Q: What does HSE give for BaCdO2 in Pnma?
A: The HSE06 conduction-band complexity factor is 1, the HSE06 conduction-band effective mass in the light-mass direction is 0.33 m_e, the m_e* (HSE06, heaviest direction) is 0.35 m_e, the minimum same-k energy spacing from the lowest conduction band to the next near the conduction band minimum in HSE06 is 1.46 eV, the assured n-type complexity factor calculated with the HSE06 hybrid functional is 1 and the assured DOS mass m_d* for electrons from HSE06 is 0.33 m_e.

Task: estimate the derived from HSE06, and from the study of self-trapping (r2SCAN+rVV10, with the carrier's self-interaction removed), with any spin-orbit correction result for CsCuO in I4/mmm.
Answer: calculated separation of the self-trapped hole level from the CBM (any SOC correction included in the gap) 1.84 eV

Task: estimate the PBE0 result for lithium calcium hexafluoroaluminate (LiCAF).
Answer: calculated smallest direct band-gap energy E_g,dir 10.93 eV, density 2.96 g/cm3 and decomposition energy (negative if stable) -21 meV atom⁻¹
When it is measured, the band gap is 12.65 eV (Li2ZrF6 type) and the density is 2.94 g/cm³ (colquiriite, measured specific gravity).

Q: What does r²SCAN give for UZrC2 in R-3m?
A: The magnetic moment is 0.0 μ_B/atom.

Q: What does r2SCAN+U+rVV10 give for the (40-1) facet of vanadium(IV) oxide(B) in C2/m?
A: The specific surface energy is 1.0 J/m2.

Q: What does r²SCAN give for the (100) surface of Cr4Re in I4/m?
A: The specific surface energy is 2.9 J/m2.

Q: What does r²SCAN give for NiPd3Si4 in P21/m?
A: The bulk modulus is 167 GPa.

Task: estimate the HSEsol result for Cs4Sc4NbP7S28 in P1.
Answer: formation energy -1.0 eV/atom

Task: estimate the r2SCANh result for Y2FeCrO6 in P21/c.
Answer: largest atom-resolved magnetic moment 3.94 Bohr magnetons, volume magnetization μ_0M 0.00 T and E(lowest non-FM order) − E(FM) -99 meV per magnetic atom

Task: estimate the r2SCAN+rVV10 result for PtPb2(100) in I4/mcm.
Answer: work function 3.7 eV

Q: What does r²SCAN give for Cl_i in Ti4N5 in I4/m (remark: with the framework broken)?
A: The Cl binding energy (one added atom) is -4.10 eV.

Q: What does r²SCAN give for CaSn4Te5 in R-3m?
A: The separation ΔE between the top valence band and the next lower band at the hole band edge is 0.79 eV.